According to r²SCAN, stannite Ag2CoSnS4 (under biaxial strain of +1.6% in the (100) plane, other dimensions fixed) has a magnetic moment of 0.00 μB per atom. According to HSE03, monoclinic Mn3Pd2PtNi6 [C2/m] (remark: doubtful: the cell isn't fully relaxed) has a magnetic moment of 1.53 μB per atom. According to r2SCAN+D3(BJ)+SOC, CdI2-type VI2 (uniaxial strain ε = -3% along [1-100]) has a magnetic moment of 1.00 μB per atom. According to r2SCAN+rVV10, trigonal HfMoS2Te2 [P-3m1] (remark: doubtful: it relaxed to a cell whose proportions differ from the given one's by over 8%) has a magnetic moment of 0.00 μB per atom. At the LDA+U level, monoclinic Pb2CrSbO6 [C2/m] shows a magnetic moment of 0.30 μB per atom. At the PBEsol+SOC level, tetragonal TiV2Mn3 [P4/mmm] (remark: doubtful) shows a magnetic moment of 0.13 μB per atom. According to PBEsol, tetragonal MnBeZn2O4 [I-42m] has a magnetic moment of 0.62 μB per atom. According to PBEsol, cubic MgGd3O [Pm-3m] (remark: not the ground state) has a magnetic moment of 4.35 μB per atom. At the LDA level, cubic NaMoTl2F6 [Fm-3m] ((111)-plane biaxial strain: +1%) shows a magnetic moment of 0.30 μB per atom. According to PBEsol, V3Fe5 [R32] (on the lattice of Mn3Fe5) (remark: doubtful: two programs disagree under PBEsol) has a magnetic moment of 0.22 μB per atom. At the rVV10 level, trigonal HfVPtS6 [P3m1] (at the lattice parameters of HfNbPtS6) shows a magnetic moment of 0.11 μB per atom. According to DD-RSH-CAM, MnTe [Cmc21] (+1.2% biaxial strain in the (100) plane) has a magnetic moment of 0.00 μB per atom.